Si-site Se at the junction of amorphous Ti$_{0.50}$Si$_{0.50}$ with Si (wide sample no. 4, plane 1, site no. 4, local environment: 3 Ti, 2 Si); HSE06 + spin-orbit coupling; E$_{seg}$ relative to the bulk: -2.63 eV; change in electron Schottky barrier height: 0.0575 eV
O/Hf(1 ML)/Ir(111); PET-MAD (a learned potential); adsorption energy E$_{ads}$ of O at 1/4 monolayer: -5.89 eV; differential O adsorption energy from 1/4 to 1/2 ML: -5.06 eV; incremental adsorption energy of O from 1/2 to 1 ML coverage: -4.78 eV; out-of-plane O vibration frequency at 1/4 monolayer: 568 cm^-1
the insertion of AlH into H3Si-OCH3; ωB97M-V (PySCF); E$_{bind}$ of the complex: 53.61 kJ/mol; activation barrier for insertion: -3.63 kJ/mol; product energy relative to separated reactants: -155.21 kJ/mol
In-for-Si substitution in layer 3 of a-Ti$_{0.50}$(Si,Ge)0.50/Si$_{0.5}$Ge$_{0.5}$ interface sample 9 (site 2, NN: 2 Ge + 2 Si); HSE06 + spin-orbit coupling; E$_{seg}$ relative to the bulk: -0.892 eV; change in electron Schottky barrier height: 0.522 eV
O/Pd(1 ML)/Rh(111); PET-MAD (a learned potential); adsorption energy E$_{ads}$ of O at 1/4 monolayer: -1.85 eV; differential O adsorption energy from 1/4 to 1/2 ML: -1.13 eV; incremental adsorption energy of O from 1/2 to 1 ML coverage: 0.302 eV; out-of-plane O vibration frequency at 1/4 monolayer: 478 cm^-1
O on 2 ML Re/V(110) under +3% strain; PET-MAD (a learned potential); adsorption energy E$_{ads}$ of O at 1/4 monolayer: -4.39 eV; differential O adsorption energy from 1/4 to 1/2 ML: -4.31 eV; incremental adsorption energy of O from 1/2 to 1 ML coverage: -3.66 eV; out-of-plane O vibration frequency at 1/4 monolayer: 523 cm^-1
O-doped Cu Σ9(114) grain boundary (interstitial site 1); DFT (r2SCAN); mean segregation energy ΔE$_{seg}$ per point defect: -0.718 eV; grain boundary energy: 0.308 J m⁻²; excess volume: 0.486 Å; specific grain boundary resistance: 0.4194 fΩ m²
Rh Σ13(320) GB with substitutional S at the small-volume site; PET-MAD (a learned potential); mean segregation energy ΔE$_{seg}$ per point defect: -1.05 eV; grain boundary energy: 0.774 J m⁻²; excess volume: 0.669 Å
GB in Ru with boundary plane (10$\bar{1}$4); LDA (SIESTA, unrelaxed, basis: double-ζ polarised); specific grain boundary resistance: 0.5758 fΩ m²
O/Mo(1 ML)/Ag(111); PET-MAD (a learned potential); adsorption energy E$_{ads}$ of O at 1/4 monolayer: -6.54 eV; differential O adsorption energy from 1/4 to 1/2 ML: -5.20 eV; incremental adsorption energy of O from 1/2 to 1 ML coverage: -4.77 eV; out-of-plane O vibration frequency at 1/4 monolayer: 442 cm^-1
O$_2$ on O-covered Pt(111) (θ$_O$ = 1/2 ML) at a strain of -2%; PET-MAD (a learned potential); dissociation barrier of O$_2$: 0.00 eV; reaction energy for dissociative O$_2$ adsorption: -0.516 eV
Σ11(113) Co GB with N inserted interstitially at position 1; r²SCAN (our DFT code, relaxing); mean segregation energy ΔE$_{seg}$ per point defect: -0.23 eV; grain boundary energy: 0.195 J m⁻²; excess volume: 0.404 Å
Ga substituting for Si in plane 3 (site 4, 4 Si neighbors) at the a-Ti$_{0.50}$Si$_{0.50}$/Si interface, sample 14; a tunnelling model on r²SCAN (VASP, relaxed); log₁₀[ρ$_c$/(Ω cm²)]: -9.10
oxygen on the (110) face of cesium; PET-MAD (a learned potential); adsorption energy E$_{ads}$ of O at 1/4 monolayer: -4.23 eV; differential O adsorption energy from 1/4 to 1/2 ML: -3.35 eV; incremental adsorption energy of O from 1/2 to 1 ML coverage: -2.52 eV; out-of-plane O vibration frequency at 1/4 monolayer: 235 cm^-1
Al for Si in plane 2 (site 3, with 1 Ti and 4 Si as neighbours) at a contact of amorphous Ti0.62Si0.38 on Si, sample 1; HSE06 + spin-orbit coupling; E$_{seg}$ relative to the bulk: -1.28 eV; change in electron Schottky barrier height: 0.334 eV
Σ3 (112) twin boundary in molybdenum with oxygen replacing the host atom at one spacious site per 2 boundary unit cells; r²SCAN (our DFT code, on a learned potential's structure, grain ang: 15, mesh ang: 48, relaxed ang: 10); mean segregation energy ΔE$_{seg}$ per point defect: -0.145 eV
oxygen on the (111) face of copper; BEEF-vdW (Quantum ESPRESSO, free layers: 2, k points: 12, layers: 4); adsorption energy E$_{ads}$ of O at 1/4 monolayer: -1.43 eV; differential O adsorption energy from 1/4 to 1/2 ML: -0.172 eV; change in surface work function upon adsorption of 1/4 ML: 1.03 eV
Ga hop at Si(111)/SiO$_2$ (interface model A, path Ge→O→Si⁴⁺, Ge in place of Si³⁺, across site 25, θ(Si-O-Si) = 142°); PET-MAD (a learned potential); ΔE of the hop: 1.54 eV; E$_m$: 1.77 eV
a Σ5(310) grain boundary in Cu with S in hole 1 and O in hole 3; PET-MAD (a learned potential); mean segregation energy ΔE$_{seg}$ per point defect: -1.11 eV; grain boundary energy: -0.81 J m⁻²; excess volume: 1.37 Å
sample 2 of silicon contacted by amorphous Co$_{0.50}$Si$_{0.50}$ with the Si atom at site 4 of plane 2 (adjacent to 1 Co and 4 Si) replaced by S; a tunnelling model on r²SCAN (VASP, relaxed, force limit: 0.01); log₁₀[ρ$_c$/(Ω cm²)]: -9.36
oxygen on Rh(111), after 30 L of O2 at 600 K; the mean of r²SCAN and BEEF-vdW; E$_{ad}$ of the most recently adsorbed O atoms: -1.39 eV; average oxygen chemisorption energy: -1.70 eV
chemisorbed oxygen on Ir/Pt(111) capped with one monolayer of Pt (+2.5% strain); BEEF-vdW (Quantum ESPRESSO); adsorption energy E$_{ads}$ of O at 1/4 monolayer: -1.12 eV; differential O adsorption energy from 1/4 to 1/2 ML: -0.778 eV; incremental adsorption energy of O from 1/2 to 1 ML coverage: -0.0848 eV; out-of-plane O vibration frequency at 1/4 monolayer: 371 cm^-1
(11$\bar{2}$2) grain boundary in Ru with C at interstitial sites 2 and 3; r²SCAN (CP2K, on a learned potential's structure); specific grain boundary resistance: 0.597 fΩ m²
C hopping along O-Si⁴⁺-O at a Si(001)/SiO2 interface, model A (around 31: Si-O-Si 161° and 148°) at -2.5% strain; hybrid DFT (HSE06); ΔE of the hop: -0.594 eV; E$_m$: 1.73 eV
B for Si in plane 5 (site 8, with 4 Si as neighbours) at a contact of amorphous Ti0.50Si0.50 on Si, wide sample 1; a tunnelling model on r²SCAN (our DFT code, unrelaxed); log₁₀[ρ$_c$/(Ω cm²)]: -9.10
Si hopping along Si³⁺-O-Ge(for Si⁴⁺) at a Si(110)/SiO2 interface, model A (across 1: Si-O-Si 125°) at -0.1% strain; HSE06 (VASP, on a learned potential's structure); formation energy E$_f$ relative to the atom in bulk crystalline Si: 3.34 eV; ΔE of the hop: -1.15 eV
oxygen on Nb(110) at +2% strain; BEEF-vdW (VASP); adsorption energy E$_{ads}$ of O at 1/4 monolayer: -4.87 eV; differential O adsorption energy from 1/4 to 1/2 ML: -4.59 eV; incremental adsorption energy of O from 1/2 to 1 ML coverage: -3.80 eV; change in surface work function upon adsorption of 1/4 ML: -0.08 eV
oxygen diffusion via Si⁰–Si²⁺–NH, with NH on one O site, in SiO$_2$/Si(111) interface model A (entry 70: d(Si–Si) = 2.31 Å, ∠Si–O–Si = 148°) at strain ε = +1.0%; PET-MAD (a learned potential); formation energy E$_f$ relative to the atom in bulk crystalline Si: -0.902 eV; ΔE of the hop: 3.18 eV
oxygen on Au(111); HSE06 (VASP); adsorption energy E$_{ads}$ of O at 1/4 monolayer: 0.421 eV; change in surface work function upon adsorption of 1/4 ML: 0.63 eV
B hopping along Se(for O)-Si⁴⁺-O at a Si(001)/SiO2 interface, model B (around 27: Si-O-Si 153° and 144°); hybrid DFT (HSE06); formation energy E$_f$ relative to the atom in bulk crystalline Si: 1.86 eV; ΔE of the hop: 1.34 eV; E$_m$: 2.92 eV
Sn for Si in plane 4 (site 1, with 4 Si as neighbours) at a contact of amorphous Zr0.50Si0.50 on Si, sample 2; a tunnelling model on r²SCAN (VASP, relaxed, cells: 2, spin orbit: False); log₁₀[ρ$_c$/(Ω cm²)]: -9.14
Sb for Ge in plane 4 (site 3, with 1 Ge and 3 Si as neighbours) at a contact of amorphous Ti0.50(Si,Ge)0.50 on Si0.5Ge0.5, sample 4; a tunnelling model on HSE06 + spin-orbit coupling; log₁₀[ρ$_c$/(Ω cm²)]: -9.32